Simulation summary

Dy2Mn3Si (No. 166)
functional: DFT-r2SCAN
calculated density: 7.64 g/cc
density of states at the Fermi energy: 0.69 per eV per atom

FePd2Al3 (No. 123)
functional: DFT-r2SCAN
calculated density: 7.18 g/cc
cohesive energy per atom: 4.61 eV per atom
density of states at the Fermi energy: 0.308 per eV per atom

MgAlH5 (No. 14)
functional: DFT-r2SCAN
calculated density: 1.45 g/cc
signed distance to the hull of all other phases (positive above): 18 meV/atom
cohesive energy per atom: 2.56 eV per atom

Ag2ZnIn (Fm-3m)
functional: r2SCAN+rVV10
calculated density: 9.45 g/cc
signed distance to the hull of all other phases (positive above): 78 meV/atom
cohesive energy per atom: 2.65 eV per atom
density of states at the Fermi energy: 0.19 per eV per atom